DFT results

HSE06 gives a neutral Rh vacancy (site 4 of 4) in SrLa3Rh8 (R3m) (36-atom cell) a density of states within about 0.4 eV of the Fermi level of 0.480 states/eV per atom.

PBEsol predicts that orthorhombic CrRh5 (Cmmm, #65) has an energy of formation of -0.09 eV per atom.

HISS predicts that rhombohedral PtPd2Te6(10-10) surface (R-3, #148) (8.1 Å thick film) has a calculated band gap of 0.00 eV.

AM05 predicts that a Ru-on-Pd substitution (Ru_Pd) in B2 PdIn (1/16 substitution) has a density of states within about 0.4 eV of the Fermi level of 0.349 states/eV per atom.

DD-RSH-CAM predicts that an In-on-Ga substitution (In_Ga) (site 2 of 3) in orthorhombic Ga5AlSb6 (Pmm2, #25) (1/10 substitution) has a calculated widest gap near the Fermi level of 0.840 eV and a calculated gap between filled and empty levels of 0.840 eV.

BEEF-vdW predicts that a (10-10) film of Mg2Ir3Sb (about 8 Å thick (on the ordered crystal's own axes)) has a work function of 4.37 eV.

PBEsol predicts that monoclinic Cd2OS(010) surface (Cm, #8) (3.9 Å thick film) has an ionization potential of 6.07 eV.

PBEsol predicts that trigonal Co2Ag3Cu(11-20) surface (P3m1, #156) (4.0 Å thick film) has a surface energy of 1.43 J/m².